Calculated properties

r²SCAN gives a P-site vacancy with F added, near the interface of pseudomorphic In0.5Ga0.5As on InP(001) (InP side of interface 1, d = 2.3 Å) (remark: one site in one model; shallow levels aren't counted; includes a wider rearrangement of the stack) a thermodynamically stable charge state for EF at the In0.5Ga0.5As valence band maximum of 2 e and a stable charge q at the In0.5Ga0.5As conduction-band edge Fermi level position of 0.00 e.

TASK predicts that N on As's site with added H near the interface of Al2O3 on As-terminated In0.5Ga0.5As(001) (3.8 Å below the upper Al2O3/As-terminated In0.5Ga0.5As(001) interface (interface 1), in the In0.5Ga0.5As) (remark: one site in one model; shallow levels aren't counted; includes a wider rearrangement of the stack) has a thermodynamically stable charge state for EF at the In0.5Ga0.5As valence band maximum of 1 e and a stable charge q at the In0.5Ga0.5As conduction-band edge Fermi level position of -1 e.